r2SCAN run on Si3Se4 in C2/m, #12 finished: DOS within ~0.2 eV of EF = 0.291 states/eV per atom
BLYP run on WMo3 in P2/m, +0.75% uniaxial strain along [001] finished: DOS within ~0.2 eV of EF = 0.628 states/eV per atom, mean Fermi speed = 6.985 10⁵ m/s
OFR2 run on Sc2GeAt2 in R-3m, #166, -3% isotropic strain within the (0001) plane finished: DOS within ~0.2 eV of EF = 0.173 states/eV per atom
r2SCAN+SOC run on CoCu in R-3m, #166, pressure: 10 GPa finished: DOS within ~0.2 eV of EF = 0.548 states/eV per atom, largest local spin magnetic moment μ_spin = 1.828 Bohr magnetons, magnitude of the largest atomic orbital magnetic moment = 0.061 Bohr magnetons
r2SCAN run on BeCu2GeS4 in Ama2 finished: volume per atom = 17 Å^3/atom
PBEsol run on La2PdMgSb2O2 in P-4m2, #115 finished: DOS within ~0.2 eV of EF = 0.328 states/eV per atom
SevenNet-l3i5 (machine-learned potential) run on Sr4Cr2C in I4_1/amd, #141 (remark: not the ground state) finished: arithmetic mean of the Voigt and Reuss shear moduli = 15.40 GPa, aggregate Young's modulus Y (VRH) = 37.46 GPa, elastic stiffness c11 = 50.01 GPa, elastic stiffness c12 = 13.33 GPa, elastic stiffness c13 = 15.66 GPa, elastic stiffness c33 = 22.55 GPa
PBEsol run on NaGaCr2O8 in C2/m, #12 finished: electron effective mass = 2.32 m₀
SevenNet-0 (machine-learned potential) run on TaRuCu4 in F-43m finished: compression modulus = 175 GPa
PBEsol run on NbSe2Cl2, 2D slab, uniaxial strain of +2% in the sheet plane, transverse to the shortest primitive vector, no Poisson relaxation finished: electron affinity (EA) = 4.2 eV
SevenNet-l3i5 (machine-learned potential) run on GdSbSO2 in Cm, #8 finished: heat of formation = -1.8 eV/atom
WC run on Y4RuNi3 in I4/mmm, #139, I4/mmm configuration, 50% heteroatomic pairs finished: DOS within ~0.4 eV of EF = 0.627 states/eV per atom
rVV10 run on CAl4Br6O in R3m, #160 (remark: without LO-TO splitting) finished: highest-frequency Γ mode without LO–TO splitting = 2034 1/cm
PBEsol run on ordered Mg1.75Cd0.25Si in P-43m, #215 finished: volume per atom = 21 Å^3/atom
r2SCANh run on BaAg2GeSSe3 in P1, #1 finished: computed band gap Eg = 1.2 eV
rVV10 run on C4H4N2O3 in P-1, #2 finished: computed band gap Eg = 2.4 eV
LDA run on W2V2STe7 in P3m1, #156, +2% isotropic strain within the (0001) plane finished: DOS within ~0.4 eV of EF = 0.420 states/eV per atom, spin polarization near the Fermi level = -8.72 %, largest local spin magnetic moment μ_spin = 0.785 Bohr magnetons
optB88-vdW run on Ga3AsTe3 in R3m, at 3 GPa finished: computed band gap Eg = 0.0 eV
MACE-MPA-0 (machine-learned potential) run on RhCo4Ni in P3m1, #156 finished: softest optical mode frequency at q = 0 (negative if unstable) = 72.19 1/cm
r2SCAN run on Ru2CuAl in P4/mmm finished: compression modulus = 232 GPa
PBEsol run on Co5Ga6 in Immm finished: heat of formation = -0.3 eV/atom
N12-SX run on BaCuBiS3 in P2_1/m, #11 finished: computed band gap Eg = 1.9 eV
PBEsol run on TlRhSe2 in R-3m, #166 finished: heat of formation = -0.4 eV/atom
r2SCAN+D3(BJ) run on ordered GaAs0.4Sb0.6 in R3m, #160, +0.75% isotropic strain within the (0001) plane finished: DOS within ~0.2 eV of EF = 0.025 states/eV per atom
PET-MAD-S 1.6 (machine-learned potential) run on PdHgIn4 in Fd-3m finished: heat of formation = -0.3 eV/atom
PET-OMAD-S (machine-learned potential) run on ScNbP2 in P4/mmm, #123 finished: heat of formation = -1.1 eV/atom
r2SCAN run on Y5Nb2O12 in C2/m, #12, ε_biax = +2% in the (001) plane, all other strains zero (remark: doubtful: two programs disagree under PBEsol) finished: strain-induced change in total energy = 11.77 meV per atom
r2SCAN run on RuSe4 in C2/m, #12 finished: volume per atom = 22 Å^3/atom
LDA run on LaTlSe2 in R-3m, #166 finished: harmonic mean of the directional hole effective masses = 0.294 m₀
LDA run on KInBr3 in R3, #146 finished: electron effective mass = 0.40 m₀
r2SCAN+D3(BJ) run on Sc6S2Se2Te5 in C2/m finished: calculated density = 4.609 g/cm3, mean NN distance = 2.687 Å, length of lattice vector a = 20.58 Å, b = 3.964 Å, lattice parameter c = 10.31 Å, lattice angle β of the conventional cell = 104.5 °
LDA run on NaBiTi2O6 in R3, #146, -1.2% isotropic strain within the (0001) plane finished: electron effective mass = 1.31 m₀